RPBE//rev-vdW-DF2 predicts that the dissociation of adsorbed MoCl₄ into adsorbed MoCl₃ and Cl on B-precovered Mo(321) (16.2 B atoms per nm²) (supercell area of 1.11 nm²) (remark: the search may have missed a lower arrangement of the layer) has an ETS − E(gas-phase reactant) of -1.66 eV and a ΔΔE_TS (covered − clean, each vs. gas phase) of 2.06 eV.